BaBi₃ (311) surface [Pm3̄m], d_slab = 7.6 Å by DFT (r2SCAN) -> WF 3.51 eV
Ag9Cu [P4/mmm], (101) surface, 11.3 Å film by HSE03 (remark: doubtful) -> WF 4.09 eV
Ca3Zn [Pnma], (100) surface, 7.9 Å film by DFT (LDA) -> WF 1.55 eV
Mg₃PdIn (110) surface [C2/m], d_slab = 8.3 Å by SCAN+rVV10 -> WF 3.79 eV
Ti₂Al₃ (110) surface [P4/m], d_slab = 13.3 Å by DFT-PBEsol -> WF 3.82 eV
CoNiCu2 [R3m], (11-20) surface, 5.0 Å film by DFT-PBEsol -> WF 4.52 eV
Co2PtNi2Al5 [P4/mmm], (101) surface, 5.5 Å film by hybrid DFT (HSE06) (remark: doubtful) -> WF 4.16 eV
TiMnSb (010) surface [Pnma], d_slab = 5.7 Å by DFT-PBEsol (remark: doubtful) -> WF 4.25 eV
MgTiN₂ (101̄0) surface [R3̄m], d_slab = 4.3 Å by r2SCAN+D3(BJ) -> WF 3.94 eV
Ti₃MoAl₂ (101̄0) surface [P3̄m1], d_slab = 7.7 Å by DFT (LDA) -> WF 4.01 eV
NbCr₂Se₆, neutral Se-site vacancy (VSe) (next to 2 Cr and 1 Nb) in a sheet, 27-atom host supercell by mBEEF (remark: doubtful: the result may have an error that comes from the set-up or the analysis) -> WF 5.50 eV
Pd₂Te₃ (101̄1) surface [R3̄m], d_slab = 14.3 Å by BEEF-vdW -> WF 4.98 eV